{"formula": "gas-phase dissociation i-C3F7CN → (CF3)2CCN + F", "case": "parent molecule: heptafluoroisobutyronitrile", "xc": "B2GP-PLYP-D3(BJ)//ωB97X-D3(BJ)", "remark": "not checked against measurements", "bond dissociation energy D_0 [eV]": 4.10}
{"formula": "gas-phase dissociation MoOCl(NMe2) → MoOCl + NMe2", "xc": "CCSD(T)//ωB97X-D3(BJ)", "remark": "not checked against measurements; some of this molecule's thresholds have a large triples correction; a ground state's spin is unsure", "bond dissociation energy D_0 [eV]": 3.40}
{"formula": "the gas-phase dissociation SiMe3(OH) → SiMe2(OH) + CH3", "xc": "r2SCAN-D4//ωB97X-D3(BJ)", "remark": "not checked against measurements", "bond dissociation energy D_0 [eV]": 3.65}
{"formula": "gas-phase dissociation TiCp2Cl2 → TiCp2Cl + Cl", "xc": "ωB97M-V//ωB97X-D3(BJ)", "remark": "not checked against measurements", "bond dissociation energy D_0 [eV]": 2.96}
{"formula": "cleavage of the ZrCl2(NH2)–NH2 bond in gas-phase ZrCl2(NH2)2", "xc": "PBE0-D3(BJ)//ωB97X-D3(BJ)", "remark": "not checked against measurements", "bond dissociation energy D_0 [eV]": 4.13}
{"formula": "the gas-phase dissociation In(O)Me → InO + CH3", "xc": "CCSD(T)//ωB97X-D3(BJ)", "remark": "not checked against measurements", "bond dissociation energy D_0 [eV]": 2.36}
{"formula": "cleavage of the MnBr(CO)2–CO bond in gas-phase MnBr(CO)3", "xc": "r2SCAN-D4//ωB97X-D3(BJ)", "remark": "not checked against measurements", "bond dissociation energy D_0 [eV]": 1.66}
{"formula": "BF3(OH2) → BF2(OH2) + F (gas phase)", "xc": "PBE0-D3(BJ)//ωB97X-D3(BJ)", "remark": "not checked against measurements", "bond dissociation energy D_0 [eV]": 7.16}
{"formula": "gas-phase dissociation BMe2(SiCl3) → BMe2 + SiCl3", "xc": "r2SCAN-D4//ωB97X-D3(BJ)", "remark": "not checked against measurements", "bond dissociation energy D_0 [eV]": 3.51}
{"formula": "gas-phase dissociation Si(NH2)(OMe) → Si(NH2) + OCH3", "xc": "r2SCAN-D4//ωB97X-D3(BJ)", "remark": "not checked against measurements", "bond dissociation energy D_0 [eV]": 4.33}
{"formula": "PdO(OH) → Pd(OH) + O (gas phase)", "xc": "r2SCAN-D4//ωB97X-D3(BJ)", "remark": "not checked against measurements", "bond dissociation energy D_0 [eV]": 3.49}
{"formula": "the gas-phase dissociation FeCl(CO)2 → FeCl(CO) + CO", "xc": "B2GP-PLYP-D3(BJ)//ωB97X-D3(BJ)", "remark": "not checked against measurements; a ground state's spin is unsure; spin-contaminated", "bond dissociation energy D_0 [eV]": 0.95}
{"formula": "the gas-phase dissociation O2CH → CO2 + H", "case": "parent molecule: the neutral radical of the formato ligand", "xc": "B2GP-PLYP-D3(BJ)//ωB97X-D3(BJ)", "remark": "not checked against measurements", "bond dissociation energy D_0 [eV]": -0.77}
{"formula": "F atom loss from gas-phase CF3CH=CHCF3 to form CF3CHCHCF2", "case": "parent molecule: (E)-1,1,1,4,4,4-hexafluoro-2-butene", "xc": "ωB97M-V//ωB97X-D3(BJ)", "remark": "not checked against measurements", "bond dissociation energy D_0 [eV]": 4.79}
{"formula": "cleavage of the CF2–C2F bond in gas-phase C3F3", "case": "parent molecule: trifluoropropargyl radical", "xc": "B2GP-PLYP-D3(BJ)//ωB97X-D3(BJ)", "remark": "not checked against measurements", "bond dissociation energy D_0 [eV]": 4.11}
{"formula": "gas-phase dissociation GaMe2Cl → GaMeCl + CH3", "xc": "r2SCAN-D4//ωB97X-D3(BJ)", "remark": "not checked against measurements", "bond dissociation energy D_0 [eV]": 2.94}